Simulation summary

When Ta₂Nb₃Mo₂ (#12) is calculated with DFT (r2SCAN), the stiffness matrix element C44 is 60.8 GPa, the stiffness matrix element C55 is 57.1 GPa, the stiffness matrix element C66 is 76.6 GPa, the stiffness matrix element C15 is -18.9 GPa, the stiffness matrix element C25 is -9.0 GPa and the stiffness matrix element C35 is 22.5 GPa.
When Ba₃Al₄O₉ (#2) is calculated with DFT (r2SCAN), the stiffness matrix element C44 is 34.2 GPa, the stiffness matrix element C55 is 33.1 GPa, the stiffness matrix element C66 is 26.8 GPa, the stiffness matrix element C14 is -2.1 GPa, the stiffness matrix element C15 is -5.8 GPa and the stiffness matrix element C16 is 3.2 GPa.
When VMn3Ru4 (Pmmm) is calculated with DFT (r2SCAN), the stiffness matrix element C44 is 83.7 GPa, the stiffness matrix element C55 is 141 GPa and the stiffness matrix element C66 is 145 GPa.
We ran DFT (r2SCAN) on NiCu₄Al₅ (#12) and found that its stiffness matrix element C44 is 89.0 GPa, its stiffness matrix element C55 is 62.4 GPa, its stiffness matrix element C66 is 78.5 GPa, its stiffness matrix element C15 is 10.4 GPa, its stiffness matrix element C25 is -0.2 GPa and its stiffness matrix element C35 is 18.2 GPa.
When MnTa₂S₅ (#63) is calculated with r²SCAN+rVV10 (remark: elastically unstable), the stiffness matrix element C11 is 146 GPa, the stiffness matrix element C12 is 9.3 GPa, the stiffness matrix element C13 is 22.1 GPa, the stiffness matrix element C22 is 32.3 GPa, the stiffness matrix element C23 is 16.4 GPa and the stiffness matrix element C33 is 136 GPa.
When CsNd₂CuSe₄ (#63) is calculated with r²SCAN+rVV10, the stiffness matrix element C11 is 91.6 GPa, the stiffness matrix element C12 is 34.5 GPa, the stiffness matrix element C13 is 23.2 GPa, the stiffness matrix element C22 is 71.4 GPa, the stiffness matrix element C23 is 37.0 GPa and the stiffness matrix element C33 is 84.0 GPa.
When UCoGe (#62) is calculated with DFT (r2SCAN), the stiffness matrix element C11 is 140 GPa, the stiffness matrix element C12 is 59.7 GPa, the stiffness matrix element C13 is 70.6 GPa, the stiffness matrix element C22 is 199 GPa, the stiffness matrix element C23 is 98.8 GPa and the stiffness matrix element C33 is 171 GPa.
We ran DFT (r2SCAN) on Ba₅Nb₅O₁₄ (#10) and found that its stiffness matrix element C11 is 306 GPa, its stiffness matrix element C12 is 97.8 GPa, its stiffness matrix element C13 is 103 GPa, its stiffness matrix element C22 is 349 GPa, its stiffness matrix element C23 is 85.1 GPa and its stiffness matrix element C33 is 238 GPa.
When Cd₂UO₅ (#15) is calculated with DFT (r2SCAN), the stiffness matrix element C11 is 171 GPa, the stiffness matrix element C12 is 97.1 GPa, the stiffness matrix element C13 is 91.3 GPa, the stiffness matrix element C22 is 145 GPa, the stiffness matrix element C23 is 99.9 GPa and the stiffness matrix element C33 is 131 GPa.
When Cr₂Pt₆B (#225) is calculated with DFT (r2SCAN), the stiffness matrix element C11 is 292 GPa, the stiffness matrix element C12 is 186 GPa and the stiffness matrix element C44 is 50.1 GPa.
When Ag2MgPdF6 (C2/m) is calculated with DFT (r2SCAN) (remark: elastically unstable), the stiffness matrix element C44 is -0.9 GPa, the stiffness matrix element C55 is 18.7 GPa, the stiffness matrix element C66 is 9.3 GPa, the stiffness matrix element C15 is 0.1 GPa, the stiffness matrix element C25 is 8.3 GPa and the stiffness matrix element C35 is 30.3 GPa.
We ran DFT (r2SCAN) on Mg2V2O7 (P-1) and found that its stiffness matrix element C45 is 3.4 GPa, its stiffness matrix element C46 is -2.9 GPa and its stiffness matrix element C56 is 4.1 GPa.
We ran DFT (r2SCAN) on HfCo₆Al₅ (#65) and found that its stiffness matrix element C44 is 125 GPa, its stiffness matrix element C55 is 130 GPa and its stiffness matrix element C66 is 79.1 GPa.
We ran DFT (r2SCAN) on zeta-divanadium pentoxide and found that its stiffness matrix element C11 is 64.1 GPa, its stiffness matrix element C12 is 46.7 GPa, its stiffness matrix element C13 is 25.4 GPa, its stiffness matrix element C22 is 259 GPa, its stiffness matrix element C23 is 65.5 GPa and its stiffness matrix element C33 is 107 GPa.
When Ba₆ZnRu₂O₁₂ (#12) is calculated with DFT (r2SCAN), the stiffness matrix element C46 is 0.2 GPa.
When GdCo₂B₂C (#139) is calculated with DFT (r2SCAN), the stiffness matrix element C11 is 299 GPa, the stiffness matrix element C12 is 149 GPa, the stiffness matrix element C13 is 119 GPa, the stiffness matrix element C33 is 302 GPa, the stiffness matrix element C44 is 64.6 GPa and the stiffness matrix element C66 is 150 GPa.
When ZnNi2F6 (P42/mnm) is calculated with r²SCAN+U, the stiffness matrix element C11 is 141 GPa, the stiffness matrix element C12 is 113 GPa, the stiffness matrix element C13 is 96.3 GPa, the stiffness matrix element C33 is 217 GPa, the stiffness matrix element C44 is 43.0 GPa and the stiffness matrix element C66 is 95.8 GPa.
We ran DFT (r2SCAN) on Ca₂LaCu₄Ga₂ (#12) and found that its stiffness matrix element C46 is 10.4 GPa.
When Y₃As₂Se (#71) is calculated with DFT (r2SCAN), the stiffness matrix element C44 is 42.3 GPa, the stiffness matrix element C55 is 84.0 GPa and the stiffness matrix element C66 is 42.7 GPa.
When Sr₂NiO₄ (#227) is calculated with r²SCAN+U, the stiffness matrix element C11 is 182 GPa, the stiffness matrix element C12 is 62.8 GPa and the stiffness matrix element C44 is 25.1 GPa.
We ran r²SCAN+U on NaVO(PO4) (P21/c) and found that its stiffness matrix element C11 is 152 GPa, its stiffness matrix element C12 is 59.7 GPa, its stiffness matrix element C13 is 54.8 GPa, its stiffness matrix element C22 is 256 GPa, its stiffness matrix element C23 is 66.4 GPa and its stiffness matrix element C33 is 169 GPa.
When Pt4Ga3Ge (Pm) is calculated with DFT (r2SCAN), the stiffness matrix element C44 is 49.9 GPa, the stiffness matrix element C55 is 71.1 GPa, the stiffness matrix element C66 is 78.0 GPa, the stiffness matrix element C15 is 1.4 GPa, the stiffness matrix element C25 is 0.0 GPa and the stiffness matrix element C35 is -1.5 GPa.
When SrCuIn (#12) is calculated with DFT (r2SCAN), the stiffness matrix element C11 is 52.6 GPa, the stiffness matrix element C12 is 42.2 GPa, the stiffness matrix element C13 is 18.6 GPa, the stiffness matrix element C22 is 68.6 GPa, the stiffness matrix element C23 is 23.6 GPa and the stiffness matrix element C33 is 54.5 GPa.
We ran r²SCAN+rVV10 on C₁₆H₁₄N₂O₄Zn (#2) and found that its stiffness matrix element C44 is 5.0 GPa, its stiffness matrix element C55 is 4.9 GPa, its stiffness matrix element C66 is 7.3 GPa, its stiffness matrix element C14 is -1.3 GPa, its stiffness matrix element C15 is 6.6 GPa and its stiffness matrix element C16 is -6.9 GPa.